Simulation summary

gas-phase dissociation ReO3Me → ReO3 + CH3
functional: PBE0-D3(BJ)//ωB97X-D3(BJ)
remark: not checked against measurements
bond dissociation energy at 0 K: 3.48 eV

the reaction AlH(CH3)Br* → Al(CH3)Br* + H* on Al-terminated γ-TiAl(110)
functional: harmonic transition-state theory on rev-vdW-DF2
remark: this method missed its lab check on barriers
log10 of the forward rate constant in s⁻¹ (200 °C): 13.0
log10 of the forward rate constant in s⁻¹ (300 °C): 13.1
log10 of the forward rate constant in s⁻¹ (400 °C): 13.1
log10 of the backward rate constant in s⁻¹ (300 °C, per site at unit coverages): 8.4
log10 of the reaction probability per collision from the gas (300 °C): 0.0

dissociative ionization of gas-phase SiFClI2 by electron impact to give SiClI2⁺ + F + 2e⁻
functional: r2SCAN-D4//ωB97X-D3(BJ)
remark: not checked against measurements
thermochemical threshold energy at 0 K: 13.61 eV

gas-phase ion-pair formation e⁻ + GaMe2(O2CH) → GaMe(O2CH)⁺ + CH3⁻ + e⁻
functional: CCSD(T)//ωB97X-D3(BJ)
remark: not checked against measurements
thermochemical threshold energy at 0 K: 10.01 eV

reaction AlCl* → Al* + Cl* on Al-terminated θ-CuAl2(001)
functional: RPBE//rev-vdW-DF2
remark: this method puts whole depositions too far uphill
reaction energy (each species adsorbed separately): -0.35 eV

slab model of the orthorhombic Pca21 ZrO2 (111) surface (free-standing, 5 cation layers), polarization along c, 1 NH2⁻ adsorbed on the positive surface and 1 H⁺ on the negative surface per 46 Å² cell
functional: one-shot HSE06 on r2SCAN+rVV10 orbitals and geometries
remark: not checked against measurements; sensitive to the arrangement of H; the k-mesh can miss a band edge
ionisation energy (polarization's positive face): 6.79 eV
ionisation energy (polarization's negative face): 6.73 eV
electron affinity (polarization's positive face): 1.64 eV
electron affinity (polarization's negative face): 1.58 eV
calculated band gap (counting any surface states): 5.2 eV

amorphous In-Ga-Zn oxide (In:Ga:Zn = 1:4:1), O atom (neighbours Ga at 1.89 Å (which has 4 O), Ga at 1.90 Å (5 O), In at 2.18 Å (6 O)), defect-free, quenched sample 1
functional: r²SCAN
remark: not checked against measurements; a learned potential made the glass
initial-state O 1s binding-energy shift (relative to its element's mean in the defect-free film): 0.14 eV

S-doped wurtzite ZnO (4.17% anion substitution), variable-cell relaxation to zero stress, Zn48O46S2 supercell
functional: LDA
remark: the same calculation in HSE06 missed its lab check
calculated band gap (counting any defect levels): 0.8 eV